a-Al₂O₃ (7.2 F/nm²), surface F atom (bonded to Al; accepting an H bond from O; 0.4 Å above the adsorbate-free surface's top heavy atom) beside intact adsorbed H2O, coverage 0.90 per nm² by r2SCAN+rVV10 (remark: one small patch, and a learned potential made the glass; the surface is metastable, as it has a lower form; a bond of the surface opens) => bond length F-Al 1.69 Å, hydrogen-bond length from H to its acceptor (accepted from O) 1.94 Å